First-principles data

r2SCAN+rVV10 with HSE06 band edges predicts that orthorhombic BaMgF4 (010)/hexagonal LaSeF (10-14), coincidence cell 2 has a VBO (BaMgF4 − LaSeF) of -4.08 eV and a CBO (BaMgF4 − LaSeF) of 2.94 eV. r2SCAN+rVV10 with HSE06 band edges gives orthorhombic Sr2Si (001)/cubic BaO (100) a VBO (Sr2Si − BaO) of 2.86 eV and a CBO (Sr2Si − BaO) of 0.429 eV. r2SCAN+rVV10 with HSE06 band edges predicts that B1 MgO (100)/cubic PrN (100) (remark: 4f levels left out) has a VBO (MgO − PrN) of -2.90 eV and a CBO (MgO − PrN) of 3.38 eV. r2SCAN+rVV10 with HSE06 band edges predicts that tetragonal InGaSb2 (100) [zincblende (110)]/SiO2 (001) [I-42d] has a VBO (InGaSb2 − SiO2) of 4.45 eV. r2SCAN+rVV10 with HSE06 band edges gives tetragonal AlInAs2 (100) [zincblende (110)]/TiO2 (110) [P4_2/mnm] a VBO (AlInAs2 − TiO2) of 2.20 eV and a CBO (AlInAs2 − TiO2) of 0.228 eV. r2SCAN+rVV10 with HSE06 band edges predicts that Pnma LaInO3(001) on F-43m BAs(110) has a VBO (LaInO3 − BAs) of -3.79 eV and a CBO (LaInO3 − BAs) of -1.19 eV. r2SCAN+rVV10 with HSE06 band edges gives trigonal TiS2 (0001)/tetragonal TlInSe2 (110) a VBO (TiS2 − TlInSe2) of -0.293 eV and a CBO (TiS2 − TlInSe2) of -0.627 eV. r2SCAN+rVV10 with HSE06 band edges gives grossite CaAl4O7 (100)/cubic K2Pt (111) a VBO (CaAl4O7 − K2Pt) of -3.13 eV and a CBO (CaAl4O7 − K2Pt) of 0.926 eV. r2SCAN+rVV10 with HSE06 band edges gives orthorhombic Ca2Ga2O5 (010)/rhombohedral MgPdF6 (01-12) a VBO (Ca2Ga2O5 − MgPdF6) of 2.90 eV and a CBO (Ca2Ga2O5 − MgPdF6) of 2.67 eV. r2SCAN+rVV10 with HSE06 band edges gives HfO2 (001) [Pbca]/cubic RuGe (100) a VBO (HfO2 − RuGe) of -3.99 eV and a CBO (HfO2 − RuGe) of 1.47 eV. r2SCAN+rVV10 with HSE06 band edges predicts that hexagonal MgTe (10-10)/rhombohedral CaPdF6 (12-32) has a VBO (MgTe − CaPdF6) of 2.50 eV and a CBO (MgTe − CaPdF6) of 1.17 eV. r2SCAN+rVV10 with HSE06 band edges predicts that orthorhombic LaGaO3 (110)/TiO2 (101) [P4_2/mnm] has a VBO (LaGaO3 − TiO2) of -0.707 eV and a CBO (LaGaO3 − TiO2) of 1.42 eV. r2SCAN+rVV10 with HSE06 band edges gives hexagonal MnTe (0001)/cubic ZnTe (111)A, coincidence cell 2 a VBO (MnTe − ZnTe) of 0.834 eV and a CBO (MnTe − ZnTe) of -0.134 eV. r2SCAN+rVV10 with HSE06 band edges predicts that scheelite-type CaWO4 (001)/cubic LiCl (100) has a VBO (CaWO4 − LiCl) of -0.805 eV and a CBO (CaWO4 − LiCl) of -3.12 eV. r2SCAN+rVV10 with HSE06 band edges predicts that cubic Rb2Te (110)/cubic Si (100), coincidence cell 4 has a VBO (Rb2Te − Si) of -1.20 eV and a CBO (Rb2Te − Si) of 0.208 eV. r2SCAN+rVV10 with HSE06 band edges predicts that cubic BaO (100)/tetragonal Sr2ZnN2 (110), coincidence cell 3 has a VBO (BaO − Sr2ZnN2) of -1.37 eV and a CBO (BaO − Sr2ZnN2) of 0.240 eV. r2SCAN+rVV10 with HSE06 band edges gives rhombohedral KTbS2 (10-14)/tetragonal Cs2HgO2 (110) (remark: 4f levels left out) a VBO (KTbS2 − Cs2HgO2) of 1.30 eV and a CBO (KTbS2 − Cs2HgO2) of 1.03 eV. r2SCAN+rVV10 with HSE06 band edges gives orthorhombic Sb2S3 (101)/inverse perovskite K3AuO (110) a VBO (Sb2S3 − K3AuO) of -1.01 eV and a CBO (Sb2S3 − K3AuO) of -0.631 eV. r2SCAN+rVV10 with HSE06 band edges predicts that trigonal MgBe2N2 (0001)/cubic InSb (111)B, coincidence cell 2 has a VBO (MgBe2N2 − InSb) of -1.83 eV and a CBO (MgBe2N2 − InSb) of 3.51 eV. r2SCAN+rVV10 with HSE06 band edges predicts that monoclinic In6S7 (100)/cubic ZnSe (110) has a VBO (In6S7 − ZnSe) of 0.894 eV and a CBO (In6S7 − ZnSe) of -0.742 eV. r2SCAN+rVV10 with HSE06 band edges gives orthorhombic RuGa2 (001)/orthorhombic BaBr2 (001), coincidence cell 2 a VBO (RuGa2 − BaBr2) of 3.56 eV and a CBO (RuGa2 − BaBr2) of -1.04 eV. r2SCAN+rVV10 with HSE06 band edges gives trigonal SnSe2 (0001)/trigonal ThCu2P2 (0001) a VBO (SnSe2 − ThCu2P2) of -0.936 eV and a CBO (SnSe2 − ThCu2P2) of -0.0161 eV. r2SCAN+rVV10 with HSE06 band edges predicts that orthorhombic ZrGeTe4 (010)/monoclinic As2Te3 (001) has a VBO (ZrGeTe4 − As2Te3) of -0.0116 eV and a CBO (ZrGeTe4 − As2Te3) of -0.0386 eV. r2SCAN+rVV10 with HSE06 band edges predicts that C-type Lu2Si2O7 (110)/orthorhombic Sr3P4 (100) has a VBO (Lu2Si2O7 − Sr3P4) of -3.15 eV and a CBO (Lu2Si2O7 − Sr3P4) of 2.07 eV.